Computed values

crystal	case	functional	remark	C_Q(⁶⁷Zn) [MHz]	quadrupole asymmetry parameter η
amorphous InGaZnO4 of low density (5.24 g/cm³)	Zn atom (bonded to 3 O; 3.21 Å from the defect) at an O vacancy holding two H (charge 0; as two H on metals; the missing O was bonded to 1 In, 1 Ga and 1 Zn; nearest metals Ga at 1.7 Å, Zn at 1.8 Å, In at 2.7 Å, Zn at 2.8 Å and In at 3.5 Å)	DFT (r2SCAN)	such values missed their lab check; a learned potential made the glass	52.1	0.19